First-principles data

Calculations on Tl₃BrI₂ (No. 123) with LDA yield a mean electron effective mass of 0.26 electron masses.

With r2SCAN, we obtain for an atomically thin sheet of ordered InTe₀.₅Se₀.₅ a computed band gap of 1.6 eV.

Calculations on Cu₂FeGeSe₄ (No. 121) (on the lattice of Cu2FeSnSe4) with LDA yield a density of states within about 0.4 eV of the Fermi level of 0.471 states/eV per atom and a largest spin moment on one atom of 3.088 μB.

Calculations on ordered WS₀.₅Se₁.₅ (No. 156) (+0.5% uniaxial strain along [1-100]) with PBE+D3(BJ) yield an energy relative to the unstrained cell of 0.188 meV/atom and a uniaxial stress, positive in tension of 0.890 GPa.

Calculations on TiTaW₆ (No. 47) (-0.8% biaxial strain in the (001) plane) with EAM (force field) yield a volume of 16 Å³ per atom.

Calculations on As₂S₃ (arsenic trisulfide) (No. 2) (-2.25% uniaxial strain along [100]) with HSE06@PBE yield a computed band gap of 2.5 eV. Experiment gives unstrained As2S3 (amorphous) an optical gap of 2.3 eV (absorption edge, glass).

With MS2, we obtain for an atomically thin sheet of PtSe₂ (platinum diselenide) a computed band gap of 1.5 eV.

With PBEsol, we obtain for ordered Cd₀.₇₅Mg₀.₂₅S₀.₇₅Se₀.₂₅ (No. 160) a hole mass (harmonic mean over directions) of 0.367 m_e, a shear modulus (Hill average) of 16.83 GPa, a Young's modulus (Hill average) of 46.03 GPa, an elastic constant C11 of 85.83 GPa and an elastic constant C12 of 46.63 GPa.

With r2SCAN, we obtain for β-silicon nitride (No. 176) (at 6 GPa) a mean electron effective mass of 0.49 electron masses. As measured, Si3N4 (amorphous) has an electron mass of 0.5 m_e (film, approximate value).

With GW (G₀W₀@PBEsol), we obtain for Al₄N₃F₃ (No. 5) (+2% biaxial strain in the (001) plane) a computed smallest direct gap of 4.886 eV.

With PBEsol, we obtain for ferroelectric lithium tantalate (+1% uniaxial strain along [11-20]) an energy relative to the unstrained cell of 0.542 meV/atom and a uniaxial stress, positive in tension of 2.028 GPa.

With r2SCAN, we obtain for B₆Al₂P₇As (No. 156) a formation energy of -0.3 eV per atom.

Calculations on TiSi₃O₈ (No. 187) (P-6m2 order with 30% unlike pairs) with MACE-MPA-0+D3(BJ) (machine-learned potential) yield an energy relative to the P3m1 order with 50% unlike pairs of -6.887 meV/atom.

With PBEsol, we obtain for Zn₄Sb₂S (No. 123) a density of states within about 0.2 eV of the Fermi level of 0.363 states/eV per atom.

Calculations on delta′-niobium nitride with PBE yield a density of states within about 0.2 eV of the Fermi level of 0.197 states/eV per atom and a mean Fermi velocity of 4.755 10⁵ m/s.

With MACE-MPA-0 (machine-learned potential), we obtain for In₂ScGa₂AlN₆ (No. 8) (+0.5% uniaxial strain along [001]) an energy relative to the unstrained cell of 0.162 meV/atom and a uniaxial stress, positive in tension of 0.787 GPa.

Calculations on Li₂TiTeO₆ (No. 25) with r2SCAN (remark: doubtful: it includes the strain energy of another functional's geometry) yield a formation energy of -2.0 eV per atom.

With r2SCAN+rVV10, we obtain for TiSiO4 (Cmmm) a computed band gap of 1.5 eV.

Calculations on VNbCN (P-6m2) with PET-MAD-S 1.6 (machine-learned potential) yield a bulk modulus of 235 GPa.

Calculations on Ba2InNbO6 (P4/mmm) with r2SCAN yield a lattice constant a of 4.141 Å, a lattice constant c of 8.430 Å, a density of 6.645 g/cm³ and a mean distance to the nearest neighbour of 2.183 Å.

Calculations on Ba₂FeTaO₆ (barium iron tantalate) (No. 123) with LDA yield a density of states within about 0.2 eV of the Fermi level of 0.255 states/eV per atom, a spin polarisation near the Fermi level of -41.23 % and a largest spin moment on one atom of 3.059 μB.

With r2SCAN, we obtain for K₃ClI₂ (No. 164) a computed smallest direct gap of 4.456 eV.

With SevenNet-l3i5 (machine-learned potential), we obtain for MgCo6Si6 (P6/mmm) an elastic constant C44 of 63.12 GPa.

With MACE-MPA-0+D3(BJ) (machine-learned potential), we obtain for Cu₂HgSiSe₄ (No. 82) (remark: without LO-TO splitting) a highest zone-center phonon frequency of 360 cm⁻¹.